Simulation summary

We ran harmonic transition-state theory on RPBE//rev-vdW-DF2 on the reaction Ir(acac)* + H* → Ir* + Hacac* on Si-terminated IrSi(011) (axes b < a < c) (Hacac: acetylacetone (enol), acac: acetylacetonate) and found that its base-10 logarithm of the per-site forward rate constant in s⁻¹ at 200 °C and unit coverages is -1.8, its base-10 logarithm of the per-site forward rate constant in s⁻¹ at 300 °C and unit coverages is 0.8, its base-10 logarithm of the per-site forward rate constant in s⁻¹ at 400 °C and unit coverages is 2.7 and its log10 of the reverse reaction rate per site in s⁻¹ at unit coverages and 300 °C is 8.6.
When the reaction [C4H9O3P]H* + HfCp(NMe2)3 → [C4H9O3P]Hf(C5H5)(NMe2)2* + HNMe2 (HfCp(NMe2)3 = (cyclopentadienyl)tris(dimethylamido)hafnium) at a full inhibitor layer of butylphosphonic acid (bound by BuPO3H2 + OH* → PC4H10O3* + H2O; 3.4 per nm²), less one molecule per cell, on a-SiO$_{2}$ (4.1 OH/nm²) (surface cell area 1.45 nm², p = 10 Pa) is calculated with transition-state theory on r2SCAN+rVV10 (remark: not checked against measurements; an upper limit; one patch of a glass that a learned potential made; the slab has a lower form; with estimated vibrations), the log10 γ (γ = reaction probability per collision) at 250 °C is 0.0.
We ran r2SCAN with semicore states on an O atom (bonded to 1 In, 1 Ga and 1 Zn at 1.81 to 2.04 Å) in amorphous InGaZnO$_{4}$ with a low mass density of 5.24 g cm⁻³ (defect-free, melt-quenched sample 7) (remark: such values missed their lab check; a learned potential made the glass) and found that its nuclear quadrupole coupling constant C_Q of ¹⁷O is 5.71 MHz.
We ran rev-vdW-DF2 on CH$_{2}$CNCH$_{2}$ adsorbed on the Al-terminated RuAl(100) surface (remark: this method missed its lab check) and found that its E$_{f}$ [CH$_{4}$(g)/NH$_{3}$(g)/H$_{2}$(g) reference] is 3.02 eV.